RPBE//r2SCAN+rVV10 predicts that the etch step F2(g) → F (on a further Si) + F (on a further Si and a further Si), with the surface's Si-Si parted (the first reaction of F2 near the Si-Si dimer bond of (*Ge)2(*SiF)SiF; Ge in place of two of the site's Si neighbours) on F-terminated Si(100)-(2×1), one F per dimer atom (1.18 nm^2 surface supercell) (remark: not checked against measurements) has an E_ads of the reactant prior to reaction (more negative = stronger binding) of 0.19 eV and an energy change from the separated reactants to the product of -4.88 eV.